vdW-DF-cx gives a neutral N interstitial in Hf3N2O3 [Cmc21] (32-atom cell) a total magnetic moment per cell of 1 Bohr magnetons and a largest local spin magnetic moment μ_spin of 0.326 Bohr magnetons.
DFT (PBEsol) predicts that bismuth substituting for zinc (site 1 of 3) in ordered Mg0.125Cd0.125Zn0.75S [P-42m] (1/12 substitution) (remark: doubtful: the moment doesn't fit the electron count, so bands are partly filled on this k-mesh) has a total magnetic moment per cell of 0.881 Bohr magnetons and a largest local spin magnetic moment μ_spin of 0.195 Bohr magnetons.
DFT (r2SCAN) gives the neutral arsenic vacancy in Al3AsP2 [P3m1] (supercell of 24 atoms) (remark: doubtful) a total magnetic moment per cell of 1 Bohr magnetons.
DFT (PBEsol) gives neutral selenium on the chromium site in CrSbSe [P213] (supercell of 24 atoms) a total magnetic moment per cell of 20 Bohr magnetons and a largest local spin magnetic moment μ_spin of 2.945 Bohr magnetons.
DFT (LDA) gives a neutral H interstitial in MnGeCl4 [C2/m] (36-atom cell) a total magnetic moment per cell of 29 Bohr magnetons and a largest local spin magnetic moment μ_spin of 4.702 Bohr magnetons.
DFT (LDA) predicts that a neutral P vacancy (site 1 of 4) in GaAl4P4As [Cm] (30-atom cell) (remark: doubtful) has a total magnetic moment per cell of 0.001 Bohr magnetons and a largest local spin magnetic moment μ_spin of 0.000 Bohr magnetons.
DFT (PBEsol) gives a neutral Al vacancy in Cu2InAlO4 [Pmma] (32-atom cell) a total magnetic moment per cell of 3 Bohr magnetons and a largest local spin magnetic moment μ_spin of 0.277 Bohr magnetons.
HLE16 gives the neutral zinc vacancy in Se4SnZn2 [P-42m] (supercell of 28 atoms) a total magnetic moment per cell of 2 Bohr magnetons and a largest local spin magnetic moment μ_spin of 0.359 Bohr magnetons.
TASK predicts that a neutral Ta vacancy in Bi3TaO7 [C2221] (44-atom cell) has a total magnetic moment per cell of 0.999 Bohr magnetons and a largest local spin magnetic moment μ_spin of 0.152 Bohr magnetons.
AM05 gives neutral lithium at an interstitial site in AsNaSr [F-43m] (supercell of 24 atoms) (remark: doubtful) a total magnetic moment per cell of 0.333 Bohr magnetons and a largest local spin magnetic moment μ_spin of 0.021 Bohr magnetons.
hybrid DFT (HSE06) gives hydrogen substituting for oxygen in rhombohedral perovskite LaNiO3 (1/24 substitution) (remark: doubtful) a total magnetic moment per cell of 9 Bohr magnetons.
B1WC predicts that iridium on a lattice site in Si (1/54 substitution) (remark: doubtful) has a total magnetic moment per cell of 1 Bohr magnetons.